{"formula": "Ca₄CoO₅", "sg": "R3̄m, #166", "xc": "r²SCAN+U", "remark": "the magnetic order is undecided", "highest magnetic moment on any atom [Bohr magnetons]": 2.65, "energy of the lowest non-ferromagnetic order relative to the ferromagnetic state [meV per magnetic atom]": -0.3}
{"formula": "L21 Ni₂MnGa", "xc": "r2SCAN", "highest magnetic moment on any atom [Bohr magnetons]": 3.65, "magnetization [T]": 1.15, "abs(P(E_F)) [%]": 57, "energy of the lowest non-ferromagnetic order relative to the ferromagnetic state [meV per magnetic atom]": 40, "observed": "ordered moment 2.74 μB (L2_1, for Mn, extrapolated to 0 K by fit, polarised neutron scattering), saturation magnetisation 0.603 T (Heusler, 290 K)"}
{"formula": "LaRh₂O₆", "sg": "P3̄1m, #162", "xc": "r2SCAN", "highest magnetic moment on any atom [Bohr magnetons]": 0.68, "magnetization [T]": 0.00, "energy of the lowest non-ferromagnetic order relative to the ferromagnetic state [meV per magnetic atom]": -3}
{"formula": "WMnB", "sg": "P6̄2m, #189", "xc": "PBE", "highest magnetic moment on any atom [Bohr magnetons]": 0.82, "magnetization [T]": 0.00, "abs(P(E_F)) [%]": 0.0, "energy of the lowest non-ferromagnetic order relative to the ferromagnetic state [meV per magnetic atom]": -13}